Simulation summary

Rb3BAs2 (C2/c, #15), (110) slab, 13.0 Å film by HISS → calculated bandgap 1.82 eV
TiNb (P4/nmm) by DFT-LDA → calculated bandgap 0.00 eV
RhTeBr (P21/m, #11), ultrathin sheet, 1 layer by HSE06+D3 → calculated bandgap 1.28 eV
ZnReF6 (R-3), (11-20) surface, 10.3 Å film by HISS → calculated bandgap 4.13 eV